Computed values

tetragonal (P4mm) PbZr₀.₅Ti₀.₅O₃(001) sandwiched between short-circuited Pt(001) electrodes, 17 cation planes thick, ending in PbO, ordered alloy, fcc Pt strained to fit the film, abrupt single-domain model / RPBE on r2SCAN+rVV10 geometries (remark: not checked against measurements) / out-of-plane electric field in the film (negative when opposite to the polarization): -1.4 MV/cm
multilayer WS₂ with 6 layers in AbA–BcB–AbA–BcB–AbA–BcB registry, sites lettered from the bottom, anions in capitals / HSE06 on r2SCAN+rVV10 geometries (remark: not checked against measurements) / calculated electronic band gap: 1.68 eV
Ag₃Sb in Pmmn, No. 59, r2SCAN structure, axes a < c < b / r2SCAN+SOC / average Fermi velocity: 6.53 ×10⁵ m/s
surface reaction Al(CH₃)₃(ads) + MoCl₅(ads) → Al(CH₃)₃Cl(ads) + MoCl₄(ads) on Mo(110) / r2SCAN+rVV10//rev-vdW-DF2 (remark: this method puts whole depositions too far uphill; a pose with a barely broken bond is lower) / reaction energy relative to isolated adsorbed species, without coadsorbate interactions: 0.04 eV
V_Zr defect in a suspended 1T-ZrS₂ monolayer / dielectric-dependent range-separated hybrid r2SCAN (remark: such values missed their lab check) / charge-state transition level (+2/0) referenced to the VBM: 0.79 eV / charge-state transition level (+2/0) under the CBM: 2.07 eV / ε(+2/0) − E_vac: -6.72 eV / charge-state transition level (0/−2) referenced to the VBM: 1.95 eV / charge-state transition level (0/−2) under the CBM: 0.91 eV / ε(0/-2) − E_vac: -5.56 eV
the gas-phase reaction Al(CH3CH(CH3)O)(CH3)2 + Si(OOH)(OSiH3)3 → Al(OOSi(OSiH3)3)(CH3CH(CH3)O)(CH3) + CH4, second reactant: a molecular model of a hydroperoxide; surface modeled: silica / ωB97X-D3(BJ) / reacting Al-C bond length in reactant 1: 1.95 Å / MBO(Al–C) for the reacting bond in the first reactant: 1.08 / q_Hirshfeld(Al) in the first reactant: 0.61 e / reacting H-O bond distance in reactant 2: 0.97 Å / MBO(H–O) for the reacting bond in the second reactant: 0.96
a-HfO₂ with a surface OH coverage of 6.7 per nm², reaction O-H* + Hf(OtBu)4 → O-Hf(OtBu)3* + tBuOH (Hf(OtBu)4 = tetrakis(tert-butoxo)hafnium) at a full inhibitor layer of bis(dimethylamino)dimethylsilane (bound by SiMe2(NMe2)2 + H* → SiC4H12N* + C2H7N; 1.7 per nm²), 1.19 nm² cell / rev-vdW-DF2//r2SCAN+rVV10 (remark: not checked against measurements; a higher saddle may lie on the way; a surface atom is drawn up, over an unknown barrier; an unconfirmed saddle; crowded by its periodic images; one patch of a glass that a learned potential made) / transition-state energy relative to the adsorbed state: 1.64 eV
a-In–Ga–Zn–O with cation ratio In:Ga:Zn = 2:1:2, In atom (with a share of the trapped electrons; neighbours O at 2.13, 2.13, 2.27, 2.48 and 2.59 Å; nearest metal Zn at 2.86 Å; 4.5 Å from the defect) at interstitial H (charge -1; as a hydroxyl; nearest metals Zn at 2.4 Å, Ga at 2.5 Å, Ga at 2.6 Å, In at 2.8 Å and Ga at 2.8 Å) / DFT (r2SCAN) (remark: not checked against measurements; a learned potential made the glass; the structure isn't a minimum in HSE06; it may ionize in a larger cell; metals trap two of the electrons, and in HSE06 such forms are almost never as stable as charge +1; includes a lasting rearrangement of the glass; without the cell's charged background, about 0.2 eV higher per unit of positive charge; with the core hole its sign may differ) / In 1s binding energy shift in the initial-state approximation, relative to the In mean in the pristine film: 0.07 eV / ΔE_B(In 1s, initial state) with respect to the same site in the defect-free cell: 0.20 eV
lanthanum- and aluminum-doped Pca2_1 ZrO₂ with the two dopants on 3.12% and 3.12% of the cation sites respectively and 1.56% of the O sites vacant for charge compensation, stress-free, one quasi-random Zr30LaAlO63 cell / hybrid DFT (HSE06) (remark: not checked against measurements) / calculated electronic band gap (counting any defect levels): 5.01 eV
Ag in Fm-3m, Sc on Ag's site at the intrinsic stacking fault on (111) / r2SCAN (VASP) / Bader charge of Sc at the site nearest the fault plane: 1.6 e / minimum Sc–Ag separation for the site nearest the fault plane: 2.921 Å / Sc off-site displacement (site nearest the fault plane): 0.00 Å / Bader charge of Sc far from the fault: 1.6 e / shortest nearest-neighbour distance d(Sc–Ag) at a site remote from the fault: 2.919 Å / off-center displacement of Sc far from the fault: 0.00 Å
bilayer of MoSSe (S-Mo-Se from the bottom) in AbA CaC stacking, sites lettered from the bottom, anions in capitals / optB86b-vdW (remark: not checked against measurements; sensitive to the choice of valence shells) / E − E(AbA BcB): 7.57 meV per unit cell / interlayer distance between facing atomic planes: 3.132 Å
W–ligand bond cleavage in W((CH₃)₃CN)(N(CH₃)₂)* yielding W(N(CH₃)₂)* + (CH₃)₃CN* on W(110) / optB88-vdW//rev-vdW-DF2 (remark: the same calculation in rev-vdW-DF2 missed its lab check; an earlier saddle may be higher; the saddle is mainly another motion than the bond's breaking) / activation energy from the adsorbed reactant: 0.66 eV